* SrMnSbF in P4/nmm, uniaxial strain ε = +3% along [001]: TPSS computed band gap 0.3 eV
* WTe2, sheet: DFT-r2SCAN ionization energy 4.9 eV
* CdHg₃Zn₂Te₆ in P3m1: SevenNet-l3i5 (machine-learned potential) (remark: without LO-TO splitting) highest zone-center phonon 154 cm⁻¹
* In₃AlB₂P₆ in Cm, pressurized to 2.5 GPa: PBEsol0 computed band gap 1.3 eV
* Co₂Pd in P-3m1: MACE-MPA-0 (machine-learned potential) lowest optical phonon at the zone centre (negative if imaginary) 96.25 cm⁻¹
* TaNbC₂ in P-6m2: DFT-PBE density of states within about 0.2 eV of the Fermi level 0.843 states/eV per atom, mean Fermi velocity 3.438 10⁵ m/s
* SmCo₆Sn₆ in P6/mmm: DFT-PBE formation energy -0.1 eV per atom
* Mg₂SnSiN₄ in C2, ε_biax = +1.2% in the (001) plane: DFT-r2SCAN volume 12 Å³ per atom
* Mg₂HgZnTe₄ in R3m: DFT-PBE computed band gap 0.6 eV
* Nb₄FeC₃ in P6₃/mmc: DFT-PBE volume 13 Å³ per atom
* HfO2 in P42/nmc, +2% uniaxial strain along [001], other dimensions held: DFT-PBEsol mean distance to the nearest neighbour 2.060 Å, shortest distance from Hf to its first shell of neighbours 2.060 Å, longest distance from Hf to its first shell of neighbours 2.389 Å
* PtPd₂NiSi₂ in P-4m2, +1.5% biaxial strain parallel to (100), zero out-of-plane strain: DFT-r2SCAN density of states within about 0.2 eV of the Fermi level 0.518 states/eV per atom
* MnPtPdNi in Pmmm: DFT-PBEsol formation energy -0.2 eV per atom
* NaCl-type scandium arsenide: DFT-PBE (remark: without LO-TO splitting) highest zone-center phonon 234 cm⁻¹
* BeO (beryllia) in F-43m: PBEsol+D3(BJ) energy relative to the P42/mnm structure -18.48 meV/atom
* Fe₁₄CoNi in Cmmm, ε_biax = +1% in the (001) plane: SevenNet-0 (machine-learned potential) volume 12 Å³ per atom